First-principles data

Calculations on the initial uptake of tricarbonyl(trimethylenemethane)ruthenium after the inhibitor acetylacetone (enol) (100 Pa; a layer with a one-molecule gap in each cell wherever it stays) on clean Pt(111) surface versus an a-SiO2 surface with 4.1 OH groups per nm² (precursor at 10 Pa) with transition-state theory on optB88-vdW//r2SCAN+rVV10 (no better than guessing on published processes) (remark: r2SCAN+rVV10 missed its lab check on sticking probabilities; first steps on ideal surfaces, not a film's selectivity; one patch of a glass that a learned potential made; the limits are for a further step that takes 1 s or no time; the reference surface relaxed to a lower form; the slab has a lower form; this approach missed its lab check on selectivity; uptake on Pt(111) may be too high) yield a lower bound on the base-10 logarithm of the uptake rate on Pt(111) relative to SiO2 at 250 °C of 4.7, a lower bound on the base-10 logarithm of the uptake rate on Pt(111) relative to SiO2 at 350 °C of 1.6, an upper limit of log10(R_Pt(111)/R_SiO2) for uptake at 250 °C of 6.9 and an upper limit of log10(R_Pt(111)/R_SiO2) for uptake at 350 °C of 8.7.